First-principles data

r2SCAN+rVV10 run on a 6-atom Rh cluster on monolayer WS2, unreacted with the surface (remark: this method missed its lab check; the flat form isn't level) finished: energy of the heaped or upright form less the flat-lying form = -0.71 eV
r2SCAN+rVV10 run on Cl-covered Si(001)-2×1 with rebonded SB steps, reaction PH3(g) + Cl* → PH2* + HCl(g) (exchange with a surface group; the two bonds swap partners) at a surface Si atom that is rebonded to a step, slab model with a 4.73 nm² lateral cell (remark: not checked against measurements; a higher saddle may lie on the way; includes a rearrangement after desorption; the saddle covers only a later part of the step) finished: maximum uphill energy along the full pathway through desorption, from any state to any later one = 0.97 eV
transition-state theory on r2SCAN+rVV10 run on amorphous TiO2 surface with an OH density of 4.1 nm⁻², reaction O-H* + MoCl5 → O-MoCl4* + HCl at a full inhibitor layer of bis(dimethylamino)dimethylsilane (bound by SiMe2(NMe2)2 + H* → SiC4H12N* + C2H7N; 2.0 per nm²), lateral cell area 1.46 nm², under 10 Pa of gas (remark: not checked against measurements; one patch of a glass that a learned potential made; the adsorbed precursor is ionized, so this holds only at about one per cell; with estimated vibrations) finished: activation energy for reaction out of the adsorbed state from the Arrhenius equation at 400 °C = 0.46 eV, log10(ν / s⁻¹) of the reaction out of the adsorbed state at 400 °C = 12.6, log10 of the surface reaction rate constant relative to the adsorbed state, k in s⁻¹, T = 400 °C = 9.1
binary-encounter-Bethe (BEB) theory on Hartree-Fock orbitals with an ωB97M-V threshold run on gaseous CoHF, name: fluorohydridocobalt (remark: not checked against measurements; Hartree-Fock's electronic state may differ from DFT's) finished: maximum total electron-impact ionization cross section = 4.39 Å², electron ionization (EI) cross-section peak energy = 103 eV
r2SCAN on HSE06 geometries run on quartz (O2Si) (P3_221, #154), defect pair of Si-site Al and Si-site As, charge -1, spin 1/2, about C1 symmetry, nucleus: O with 1 Si at 1.61 Å and 1 As at 1.75 Å, 1.75 Å from the atom with the most spin (remark: this charge is never the stable one; in a test radical the isotropic part was over 25% off the all-electron value) finished: isotropic hyperfine interaction with the oxygen-17 nucleus = -32.9 MHz, A_dip(¹⁷O) (A∥ = A_iso + 2A_dip) = -7.49 MHz
HSE06 on r2SCAN geometries run on amorphous InGaZnO4 (cooled at 270 K/ps), O atom (bonded to 3 In and 1 Ga; 2.55 Å from the defect) at interstitial H (charge -1; as a hydroxyl; nearest metals Zn at 2.3 Å, In at 2.5 Å, In at 2.6 Å, In at 2.7 Å and In at 2.9 Å) (remark: such values missed their lab check; a learned potential made the glass; metals trap two of the electrons, and in HSE06 such forms are almost never as stable as charge +1) finished: ¹⁷O quadrupolar coupling constant C_Q = 3.90 MHz
r2SCAN+rVV10 run on otherwise clean Si(001)-2×1, with one C atom in the nearest like top site that isn't bonded to the site, reaction Cl* + H* → HCl(g) (recombinative desorption) at the two atoms of one dimer (Si-Cl and Si-H), 2.36 nm² cell (remark: this method missed its lab check on barriers; no saddle was found) finished: reaction barrier = 2.94 eV
PBEsol on rescaled r2SCAN geometries run on trigonal NTa2 (P-31m, #162), H trapped at a vacancy of Ta, H with 3 Ta and 1 N neighbors, including Ta vacancy formation, chemical potentials from gaseous H2 for H and the pure element for Ta (remark: not checked against measurements) finished: energy of solution ΔE_sol (ZPE not included) = 2.18 eV, dissolution energy with r2SCAN zero-point correction = 2.26 eV
r²SCAN run on S at the Ir/α-Al2O3 coincidence phase boundary, (111) plane of Ir against the Al-terminated (0001) plane of α-Al2O3, solute occupying the most compressed Ir site, one per 0.77 nm², surface cells matched 3:1, rotated by 30°, Al2O3 strained -1.1% and -1.1% (remark: not checked against measurements; an idealized interface, with no sites tried inside the Al2O3; the cell's two interfaces act on each other across the thin layer) finished: segregation energy relative to a substitutional site in bulk Ir (negative = favorable segregation) = -0.34 eV
r²SCAN run on cubic Cu (Fm-3m, #225), N interstitial (remark: not checked against measurements) finished: formation energy relative to the most stable N site = 0.00 eV
HSE06-D3(BJ)//r2SCAN+rVV10 run on amorphous Al2O3 with 7.2 OH per nm², MoCl5 adsorbed on a full inhibitor layer of butylphosphonic acid (bound by BuPO3H2 + OH* → PC4H10O3* + H2O; 5.4 per nm²), less one molecule per cell,, 1.11 nm² cell (remark: not checked against measurements; includes a rearrangement of the surface; one patch of a glass that a learned potential made; the reference layer relaxed to a lower form; the slab has a lower form) finished: adsorption energy for molecular (undissociated) adsorption, negative if favorable = -1.58 eV
r2SCAN with semicore states run on am-In2O3, In atom (bonded to 5 O at 2.09 to 2.27 Å), undefected host, quenched structure no. 2 (remark: such values missed their lab check, which had only other elements; a learned potential made the glass) finished: ¹¹⁵In quadrupolar coupling constant C_Q = 148 MHz
LAK on r2SCAN geometries run on a-GaZnO (Ga:Zn = 1:5), O atom (bonded to 1 Ga and 3 Zn; 3.35 Å from the defect) at an O vacancy holding one H (charge +1; as H on metal; the missing O was bonded to 4 Zn; nearest metals Zn at 1.7 Å, Zn at 2.1 Å, Zn at 2.7 Å, Zn at 2.7 Å and Ga at 3.2 Å) (remark: such values missed their lab check; a learned potential made the glass) finished: ¹⁷O quadrupolar coupling constant C_Q = -2.07 MHz
PBEsol ΔSCF on r2SCAN+rVV10 geometries run on CoSi2(111) (bare, Si-Co-Si termination), C atom (bonded to 3 H and C; C-C 1.54 Å) of intact adsorbed AlEt3, at a coverage of 0.91/nm² (remark: its lab check passed, but had no case like this; at best metastable, as a reacted form is lower) finished: C 1s core-electron binding energy (CEBE) from E_F on a scale anchored to one measured line = 284.23 eV
GGA-PBEsol run on perovskite-type SrHfO3 co-doped on the Hf sublattice with 1 Mg and 2 Ta per 8 formula units, minimum-energy configuration among those sampled, fully optimized, P-1 symmetry, a ≤ b ≤ c in pseudocubic notation (remark: the same calculation in r2SCAN+rVV10 missed its lab check) finished: polar soft-mode frequency ω_SM along a = 179 cm⁻¹, frequency of the soft mode polarized along b = 135 cm⁻¹, soft-mode frequency (E ∥ c) = 137 cm⁻¹, Δε_soft/ε_ion along a = 0.11, soft-mode fraction of the ionic dielectric constant along b = 0.24, c-axis soft-mode contribution normalized to the c-axis ionic dielectric constant = 0.18
r2SCAN+rVV10 run on Si2Cl6 adsorbed on chlorinated monoclinic HfO2(-111), with 2.3 terminal Cl and 6.9 bridging Cl per nm², coverage 0.76 per nm², intact finished: nearest nonbonded approach of adsorbate Cl to surface Cl = 3.51 Å, largest-magnitude change in Si-Si bond length on adsorption (signed) = 0.034 Å, largest Si-Cl bond length change, adsorbed minus free molecule = 0.007 Å
transition-state theory on r2SCAN+rVV10 run on Cu2O(100) with bridging OH at an areal density of 5.6/nm², standing in for copper's native oxide, reaction [C4H9S]* + Ru(EtCp)2 → EtCp* + [C4H9S]Ru(EtCp) (Ru(EtCp)2 = bis(ethylcyclopentadienyl)ruthenium) at a full inhibitor layer of butanethiol (bound by BuSH + OH* → C4H9S* + H2O; 5.6 per nm²), lateral cell area 1.43 nm², under 10 Pa of gas (remark: not checked against measurements; a surface atom is drawn up, over an unknown barrier; an inhibitor lifts off the surface, over an unknown barrier; crowded by its periodic images; from a constrained structure, not a true saddle; the final products' energy is unknown; with estimated vibrations) finished: base-10 logarithm of the per-site net rate in s⁻¹ at 150 °C, assuming no competing reactions = -67.8, base-10 logarithm of the per-site net rate in s⁻¹ at 250 °C, assuming no competing reactions = -54.9, base-10 logarithm of the per-site net rate in s⁻¹ at 350 °C, assuming no competing reactions = -46.2
a collision-limit estimate on r2SCAN-D4//PBE0-D3(BJ) run on gas-phase reaction IrI → Ir + I (remark: not checked against measurements; spin-orbit coupling is treated only roughly) finished: log10(k∞,max/s⁻¹) at 200 °C = -14.5, log10(k∞,max/s⁻¹) at 300 °C = -9.4, log10(k∞,max/s⁻¹) at 400 °C = -5.8
rev-vdW-DF2 run on the reaction AlH3F* → AlH2F* + H* on Al-terminated RuAl(100) finished: d_TS(Al-H), breaking bond = 3.37 Å, absolute value of the transition-state imaginary frequency, frozen slab = 266 cm⁻¹, Q_ads^TS (Bader, net) = -1.20 e, E_ZPE(TS) − E_ZPE(IS) = -0.09 eV
ωB97M-V/SMD//B3LYP-D4 with 12 explicit outer waters run on aqueous equilibrium [FeCl4]⁻ + Cl⁻ + H2O ⇌ [FeCl5(H2O)]²⁻ (remark: this method missed its lab check; the method's mean absolute error on like measurements is 1.8 log units) finished: common logarithm of the equilibrium binding constant at 25 °C = -1.9, standard free energy of reaction (ΔG°_r, 25 °C) = 10.8 kJ/mol
PBE0-D3(BJ)//ωB97X-D3(BJ) run on gas-phase dissociative electron attachment e⁻ + FeCpCl(CO)2 → FeCpCl(CO)⁻ + CO (remark: not checked against measurements; a ground state's spin is unsure) finished: thermochemical onset at 0 K = -0.87 eV
HSE run on Sc/Nb co-doped tetragonal Hf0.5Zr0.5O2 (P42/nmc) with 12.5% Sc and 12.5% Nb on the cation sites, relaxed lattice parameters and positions (zero stress), one Hf12Zr12Sc4Nb4O64 SQS, no configurational averaging (remark: not checked against measurements; the tetragonal cell is distorted, and is tetragonal only on average) finished: ⟨ε_∞⟩ = 4.64
optB88-vdW//rev-vdW-DF2 run on decomposition of adsorbed CC(O)CHCO to adsorbed OCCHCO and adsorbed atomic carbon on the Ru(10-11) surface (remark: not checked against measurements) finished: reaction energy with each species adsorbed separately = -0.82 eV
r²SCAN run on B20 RuSi, Si-site B finished: boron Bader net charge at a total defect charge of -1 = -0.04 e